DFT results

crystal  space group  case  functional  remark  substitution energy [eV]
SnGeTe2  #5  Sb incorporated on the Sn sublattice (Sb(Sn)) (site 2 of 3), sublattice concentration 1/9  DFT (LDA)  doubtful  0.71
VMo3S3Te5  #1  Ta incorporated on the Mo sublattice (Ta(Mo)) (site 1 of 3), sublattice concentration 1/6  rVV10  doubtful: it relaxed to a cell whose proportions differ from the given one's by over 8%  -0.68
SnPd5Ge  #123  Mg incorporated on the Sn sublattice (Mg(Sn)), sublattice concentration 1/4  optPBE-vdW  doubtful: it includes the strain energy of another functional's geometry  -0.40
Zn4CdMgO6  #143  Ga incorporated on the Zn sublattice (Ga(Zn)) (site 1 of 2), sublattice concentration 1/12  optB88-vdW  doubtful: it includes the strain energy of another functional's geometry  -0.43
L12-ordered CuAu3  -  Al incorporated on the Au sublattice (Al(Au)), sublattice concentration 1/24  hybrid DFT (HSE06)  -  -0.85
SnGe  #2  In incorporated on the Sn sublattice (In(Sn)) (site 2 of 3), sublattice concentration 1/12  hybrid DFT (HSE06)  -  0.44
NbAu2  P6/mmm  Ag substituting for Nb, 1 in 9  hybrid DFT (HSE06)  doubtful  1.28
Al2Ga4P3Sb3  #156  Sn incorporated on the Ga sublattice (Sn(Ga)) (site 4 of 4), sublattice concentration 1/12  hybrid DFT (HSE06)  doubtful: it includes the strain energy of another functional's geometry  1.28
Ag2Pd9Nb  #123  Li incorporated on the Ag sublattice (Li(Ag)), sublattice concentration 1/4  DFT (r2SCAN)  -  -0.78
YPt2Si  Pnma  Al substituting for Si, 1 in 8  DFT (PBEsol)  -  0.15
Cs3As  #185  S incorporated on the As sublattice (S(As)), sublattice concentration 1/6  DFT (r2SCAN)  -  -1.37
V2Se  P4/nmm  Br substituting for Se, 1 in 8  r2SCAN+D3(BJ)  -  0.90
Y5NiSe4  I4/m  Br substituting for Se, 1 in 12  OFR2  doubtful: it includes the strain energy of another functional's geometry  1.07
B2 AlNi  #221  Sc incorporated on the Ni sublattice (Sc(Ni)), sublattice concentration 1/16  r2SCAN+rVV10  -  2.42
zinc-blende ZnS  #216  Ti incorporated on the Zn sublattice (Ti(Zn)), sublattice concentration 1/16  DFT (PBEsol)  -  0.56
α-Si3N4  -  Se incorporated on the Si sublattice (Se(Si)) (site 1 of 2), sublattice concentration 1/12  hybrid DFT (HSE06)  doubtful: it includes the strain energy of another functional's geometry  8.37
SnZn2SiP4  #82  Pb incorporated on the Si sublattice (Pb(Si)), sublattice concentration 1/5  r2SCAN+rVV10  -  1.45
CdMgS2  #115  Cu incorporated on the Mg sublattice (Cu(Mg)), sublattice concentration 1/8  DFT (PBEsol)  -  3.21
InCd2AgS4  #121  Ti incorporated on the In sublattice (Ti(In)), sublattice concentration 1/5  DFT (r2SCAN)  -  -1.22
SnIrNb6  #200  Sb incorporated on the Sn sublattice (Sb(Sn)), sublattice concentration 1/4  hybrid DFT (HSE06)  doubtful: it includes the strain energy of another functional's geometry  -0.24
Al9FeMg3Si5  #189  Zn incorporated on the Al sublattice (Zn(Al)) (3-fold site), sublattice concentration 1/18  hybrid DFT (HSE06)  doubtful: it includes the strain energy of another functional's geometry  0.30
InZn4Pt3Sr2  #21  Ni incorporated on the Zn sublattice (Ni(Zn)) (site 1 of 3), sublattice concentration 1/12  BEEF-vdW  doubtful: it includes the strain energy of another functional's geometry  0.97
Ba2AgCu  Pmc21  Sr substituting for Ba (next to 4 Ag and 3 Cu), 1 in 16  PET-OMAD-S (machine-learned potential)  -  -0.13
SnSi13  Imm2  As substituting for Si (site 1 of 7), 1 in 26  hybrid DFT (HSE06)  doubtful: it includes the strain energy of another functional's geometry  0.54
L10 PtNi  #123  Zn incorporated on the Pt sublattice (Zn(Pt)), sublattice concentration 1/16  DFT (r2SCAN)  doubtful  -0.44
Al5Cr  #15  Pb incorporated on the Al sublattice (Pb(Al)) (next to 9 Al and 3 Cr), sublattice concentration 1/30  DFT (r2SCAN)  doubtful  2.06
La2CoPd3Ge4  P4mm  Ca substituting for La (18-fold site), 1 in 8  hybrid DFT (HSE06)  -  1.18
blue gold (In2Au)  -  Sr incorporated on the In sublattice (Sr(In)), sublattice concentration 1/16  r2SCAN+SOC  -  -0.46
Al3Cu2  #164  Ca incorporated on the Cu sublattice (Ca(Cu)), sublattice concentration 1/12  MACE-MPA-0 (machine-learned potential)  -  1.21
Cu2LaSb2  #67  As incorporated on the Sb sublattice (As(Sb)) (5-fold site), sublattice concentration 1/12  DFT (PBEsol)  -  -0.27
Ga3Co2Sr  #63  Ni incorporated on the Co sublattice (Ni(Co)), sublattice concentration 1/8  r2SCAN+rVV10  doubtful: it includes the strain energy of another functional's geometry  -0.65
Al2GaP2Sb  #44  Sn incorporated on the Sb sublattice (Sn(Sb)), sublattice concentration 1/5  DFT (LDA)  doubtful: it includes the strain energy of another functional's geometry  1.03